Computed values

formula, case, functional, remark, ¹¹⁵In C_Q [MHz]
amorphous In-Zn-O with In:Zn = 2:1, "In atom (bonded to 6 O; 3.34 Å from the defect) at an O vacancy (charge 0; the missing O was bonded to 4 In; nearest metals In at 2.0 Å, In at 2.0 Å, In at 2.5 Å, In at 2.6 Å and In at 3.3 Å)", LAK on r2SCAN geometries, "such values missed their lab check, which had only other elements; a learned potential made the glass; it may ionize in a larger cell; includes a lasting rearrangement of the glass", 199